First-principles data

According to AM05, Y$_4$BiSb$_3$ (yttrium bismuth antimonide) (space group Pm$\bar{3}$m) (remark: doubtful: it includes the strain energy of another functional's geometry) has a mixing enthalpy with respect to Fm$\bar{3}$m YBi and Fm$\bar{3}$m YSb of 3.666 meV atom⁻¹.